Within r2SCAN+rVV10, TiMo3S2Te6 (P3m1) is found to have a formation energy per atom of -0.51 eV atom⁻¹.